RbNaOsO4 (space group I-4)
functional: r²SCAN
volume: 21.0 Å³ per atom

tetragonal ZrCuSi2 (space group P4/nmm)
functional: mBEEF
density of states within about 0.2 eV of the Fermi level: 0.395 states/eV per atom